Simulation summary

| crystal | symmetry | case | theory | remark | result | measured |
|---|---|---|---|---|---|---|
| Cs₃K₂AuBi₂ | R3̄m, #166 | +1.8% shear strain between [0001] and [11-20] | PET-OMat-S (machine-learned potential) | - | strain-induced change in total energy 0.139 meV/atom; stress in shear 0.058 GPa | - |
| SnPbGe₄Si₁₀ | Amm2, #38 | +0.75% biaxial strain in the (010) plane | DFT-r2SCAN | - | volume per atom 23 Å3/atom | - |
| HgZnSSe | P2/m, #10 | on the lattice of CdZnSSe | SOGGA11 | - | density of states within about 0.2 eV of the Fermi energy 0.268 states/eV per atom | - |
| NiAg2Mn2O6 | R-3 | - | rSCAN | not the ground state | largest on-site spin moment 2.886 μB | - |
| Ru₂Ag₂Co | R3m, #160 | spins parallel | DFT-PBEsol | - | lattice parameter a 2.698 Å; unit-cell edge length c 33.52 Å; density 11.24 g/cc; avg. NN distance rNN 2.614 Å | - |
| In2Ga3AsSb4 | R3m | - | PET-OMat-S (machine-learned potential) | - | volume per atom 31 Å3/atom | - |
| M-carbon (C) | C2/m | - | SCAN+rVV10 | - | theoretical band gap 3.8 eV | C (diamond): band gap = 5.5 eV (indirect, CVD diamond, EELS) |
| ilmenite-type ZnSnO₃ | R3̄, #148 | +1% uniaxial strain along [0001] | DFT-PBEsol | - | electron band mass 0.19 m₀ | - |
| Sn2Te3 | R-3m | -1.5% biaxial strain in the (0001) plane | DFT-HSE06 | - | density of states within about 0.2 eV of the Fermi energy 0.305 states/eV per atom | - |
| Hf₂Te | C2/m, #12 | +3% biaxial strain in the (001) plane, other dimensions held | HSEsol | - | theoretical band gap 0.0 eV | - |
| BaCuTiH6 | F-43m | +1% uniaxial strain along [111] | DFT-PBEsol | doubtful: the cells may differ in a second way, such as a distortion that only some of them made, so their differences needn't come from the stated change | net magnetization 0.1 μB per atom | - |
| AgCS₃ | R3̄c, #167 | - | MACE-MPA-0 (machine-learned potential) | doubtful: it relaxed to a cell whose proportions differ from the given one's by over 8% | volume per atom 19 Å3/atom | - |
| Hf₃Te₂Se | R32, #155 | - | DFT (LDA) | - | volume per atom 21 Å3/atom | - |
| In2BiO5 | C2/c | - | SCAN+rVV10 | - | theoretical band gap 0.0 eV | - |
| MoPb3S6Se2 | C2/m | - | PET-MAD-S 1.6 (machine-learned potential) | without LO-TO splitting | top zone-centre optical mode 334 cm-1 | - |
| SnHfMoS₆ | P3m1, #156 | at 4 GPa | PBEsol+DMFT | - | maximum long-time d-shell magnetic moment in the paramagnetic phase 0.307 μB; max. instantaneous d moment 1.869 μB; mass enhancement factor 1.305 | - |